Computed values

crystal & symmetry & method & remark & mixing energy relative to RuPdP and RuNiP in the F$\bar{4}$3m structure [meV per atom] \\
\hline
Ru$_2$NiPdP$_2$ & P$\bar{4}$m2 & LAK & doubtful: it includes the strain energy of another functional's geometry & 18.92 \\